DFT results

According to rigid-ion Morse (force field), BaSrTi₂O₆ in P4/mmm, No. 123 (+1% axial strain along [001] at fixed cross-section) has a strain energy of 0.880 meV/atom and a uniaxial stress (tension positive) of 2.245 GPa. According to B3LYP, SnOS in P2₁3, No. 198 (+3% axial strain along [110] at fixed cross-section) (remark: doubtful: it includes the strain energy of another functional's geometry) has a strain energy of 4.648 meV/atom. At the GFN1-xTB (tight binding) level, Co₃NiSi₈ in Cmmm, No. 65 ((001) in-plane biaxial strain of +1.6%, no out-of-plane cell relaxation) shows a strain energy of 6.943 meV/atom and an average in-plane stress (tensile positive) of 4.585 GPa. At the PET-OMat-S (machine-learned potential) level, orthorhombic Ag₃Sn (+0.75% axial strain in the [100] direction) shows a strain energy of 0.175 meV/atom and a uniaxial stress (tension positive) of 0.364 GPa. At the GFN1-xTB (tight binding) level, Bi₂Se in P3̄m1, No. 164 (+2.4% axial strain in the [112̄0] direction) (remark: doubtful: it relaxed to a cell whose proportions differ from the given one's by over 8%) shows a strain energy of -3.614 meV/atom and a uniaxial stress (tension positive) of 0.722 GPa. At the r²SCAN level, SrCeO₃ in P3m1, No. 156 ((0001)-plane biaxial strain: -2%) shows a strain energy of 9.799 meV/atom and an average in-plane stress (tensile positive) of -5.264 GPa. According to SevenNet-0 (machine-learned potential), WTiV2O8 in Pm (+5.4% shear strain between [010] and [001]) has a strain energy of 4.422 meV/atom and a shear stress σs of 2.536 GPa. At the rigid-ion Morse (force field) level, cubic BaTiO₃ in Pm3̄m, No. 221 ((001)-plane biaxial strain: -0.8%) shows a strain energy of 1.094 meV/atom and an average in-plane stress (tensile positive) of -1.728 GPa.